Computed values

[HSE06 on r2SCAN geometries] amorphous In-Ga-Zn oxide (In:Ga:Zn = 2:2:1), O atom (bonded to 1 In, 1 Ga and 2 Zn at 1.83 to 2.21 Å), defect-free, quenched sample 6 (remark: such values missed their lab check; a learned potential made the glass): quadrupole coupling C_Q of ¹⁷O = -3.87 MHz
[HSE06 hybrid DFT] MgO, H–H complex (H_i–H_i), charge +1, spin 1/2, about D2h symmetry, nucleus: Mg with 2 H at 1.91 Å and 4 O at 1.95 to 2.07 Å, 2.51 Å from the atom with the most spin, mean of 2 alike (remark: this charge is never the stable one; the isotropic part lacks core polarization): isotropic ²⁵Mg hyperfine coupling a = -18.5 MHz, axial ²⁵Mg hyperfine coupling b (A∥ = a + 2b) = -1.78 MHz
[r2SCAN meta-GGA] an SnS-type monolayer of GeS, at -4% biaxial strain, relaxed from a polar start (remark: not checked against measurements; the polarization's branch is taken from another method): in-plane 2D polarization = 583 pC/m, effective charge of a metal atom over its polar displacement = 4.4 e
[r2SCAN+rVV10//rev-vdW-DF2] H* on Si-terminated tetragonal MoSi2(112) with additional Si preadsorbed at a coverage of 16.9 nm⁻², slab cell with a surface area of 1.24 nm² (remark: the same calculation in rev-vdW-DF2 missed its lab check on clean surfaces; the surface itself rearranges; the layer rearranges into a lower form than its reference; the layer has a lower arrangement that the search missed): formation energy (against H2(g)) = -0.82 eV, change in adsorption energy from the clean surface (positive if weaker) = -0.20 eV
[PW6B95-D3(BJ)//ωB97X-D3(BJ)] the product complex of the gas-phase ligand exchange MoH2Cp2 + BCl3 → MoHCp2Cl + BHCl2, singlet (remark: not checked against measurements): enthalpy at 298 K relative to the separated reactants = -52.1 kJ/mol
[scalar-relativistic r2SCAN] single gas-phase pair of neutral Be and Si atoms, lowest state identified, negative values mean the silicon end is negative: dipole moment (0.25 Å apart) = -0.37 D, dipole moment (0.3 Å apart) = -0.35 D, dipole moment (0.35 Å apart) = -0.08 D, dipole moment (0.4 Å apart) = 0.16 D, dipole moment (0.45 Å apart) = 0.33 D, dipole moment (0.5 Å apart) = 0.43 D
[B3LYP-D4/C-PCM] TS1 structure for attack of H3PO4 on Si(CH3)2(NH2)-NHSiH3 (a molecular model of SiCN) leading to Si–N cleavage in water, 3 further explicit waters, etchant at 1 mol/L, associative path; at this point: Si-O forms: Si-N distance (bond to the leaving group) = 1.745 Å, magnitude of the imaginary frequency = 81 cm-1, Si-O distance (forming bond) = 2.454 Å, angle between the forming bond and the bond to the leaving group = 80 degrees
[r2SCAN+rVV10] adsorbate-free Si(001)-(2x1), band of the antisymmetric Si-H stretch of SiH2 bonded to C and Ge (one mode per cell) at the reacting site after the step SiH3CH3(g) → SiH2CH3* + H* (at neighbouring atoms of two dimers in one row (bare Ge and bare Ge)), 2.4 nm² per periodic cell (remark: the product may have lower forms): mean length of the stretching bonds = 1.484 Å, Cartesian force constant between the bond's two atoms (along the bond) = 16.7 eV/Å²